Simulation summary

| formula | space group | system | method | remark | E_step per period (μ halfway between the pure-element limits) [meV] | step line energy at the midpoint of the chemical potential range bounded by the pure elements [meV/Å] | step formation energy per period in the Ti-rich limit (μ_Ti of pure Ti) [meV] | step formation energy per period in the N-rich limit (μ_N of pure N) [meV] |
|---|---|---|---|---|---|---|---|---|
| cubic TiN (titanium nitride) | #225 | open step along [11-2] on the N-terminated (111) surface, most stable PBEsol step-edge termination at mid-range chemical potentials (least coordinated atom: N, CN 3), N-deficient by 1 per step repeat unit referenced to crystal plus terraces, without reconstruction, 1 layer high, derived from the (7 11 9) vicinal face with 13.4 Å terraces | DFT-PBEsol | the same calculation in r2SCAN+rVV10 missed its lab check; the unreconstructed terrace may be unstable against steps | -1927 | -373.7 | -3871 | 16 |